Computed values

Cd2SSe (R-3m), Cl substituting for S, 1 in 7 / DFT (PBEsol) / substitutional energy: -0.9 eV
Si5Ge3 (Cm) / DFT (r2SCAN) / volume: 22 Å3/atom
ordered TaAs₀.₇₅P₀.₂₅ (C2) / HSE06+D3(BJ)-ATM / theoretical bandgap energy: 0.0 eV
ordered Ta₀.₈Nb₀.₂N (P6̄m2), neutral vacancy on the nitrogen sublattice (VN) (site 3 of 3), 40-atom cell, from the pure elements / DFT (PBEsol) / defect formation energy: 5.1 eV